Calculations on AuCuSSe<sub>3</sub> (P2<sub>1</sub>/m, no. 11) with DFT-r2SCAN yield a S 3p orbital occupancy per atom of 4.3 and a centre of gravity of the occupied S 3p states with respect to the top of the valence band of -4.49 eV.
With r2SCAN+rVV10, we obtain for AmO<sub>8</sub>Tc<sub>2</sub> (P-3m1, no. 164) an Am 6d partial density of states at the Fermi level per eV per Am atom of 0.041, an Am 5f partial density of states at the Fermi level per eV per Am atom of 1.32, a Tc 4d partial density of states at the Fermi level per eV per Tc atom of 0.14 and an O 2p partial density of states at the Fermi level per eV per O atom of 0.035.
With DFT-r2SCAN, we obtain for FrHg (Cmcm) a N(E<sub>F</sub>) with SOC of 0.65 per eV per atom.
With DFT-HSE06, we obtain for AgF<sub>4</sub>Rh (P2<sub>1</sub>/c, no. 14) a computed band gap of 2.3 eV.
With r2SCAN+rVV10, we obtain for C<sub>26</sub>H<sub>24</sub>CuN<sub>6</sub>O<sub>6</sub> (P-1, no. 2) a cell volume per atom of 10 Å3/atom.
With DFT-r2SCAN, we obtain for Ba<sub>2</sub>Se<sub>4</sub>Zr (P2<sub>1</sub>/m, no. 11) a non-SOC r2SCAN band gap of 2.35 eV.
With r2SCAN+U+rVV10, we obtain for Cl<sub>6</sub>CoIr (P1, no. 1) a Co local moment of 2.63 μ_B and an Ir local moment of -0.44 μ_B.
With DFT-r2SCAN, we obtain for La2Ni4Ge3Sb (P-4m2) a magnitude of C<sub>Q</sub>(Sb) of 266 MHz and a highest ν<sub>NQR</sub>(Sb) of 79.7 MHz.
Calculations on CeBr2Cl (P21/m) with r2SCAN+U yield an EFG tensor eigenvalue V<sub>zz</sub> for Cl of -4.98 ×10²¹ V/m², an EFG asymmetry (Cl) of 0.41, a magnitude of C<sub>Q</sub>(Cl) of 9.84 MHz and a highest ν<sub>NQR</sub>(Cl) of 5.06 MHz.
Calculations on La3LuBeS7 (P63) with DFT-r2SCAN yield a conduction-band density-of-states effective mass of 3.4 mₑ, a conduction-band effective DOS at 300 K of 1.6e+20 per cm³, an energy separation between the two lowest conduction bands of 0.84 eV, a m<sub>h</sub>* of 1.1 mₑ, a hole DOS mass m<sub>dh</sub> of 1.5 mₑ and an effective valence band density of states (300 K) of 4.6e+19 per cm³.
With r2SCAN+rVV10, we obtain for PtSe<sub>2</sub>TeY<sub>4</sub> (P2/m, no. 10) a reflectance at a wavelength of 450 nm of 24 %, a reflectance at a wavelength of 550 nm of 26 %, a reflectance at a wavelength of 633 nm of 27 % and a reflectance at a wavelength of 650 nm of 28 %.
With DFT-r2SCAN, we obtain for Pd<sub>2</sub>SeTe<sub>2</sub> (P2<sub>1</sub>/m, no. 11) a nearest-neighbour bond length d(Pd–Se) of 2.60 Å and a nearest-neighbour bond length d(Pd–Te) of 2.65 Å.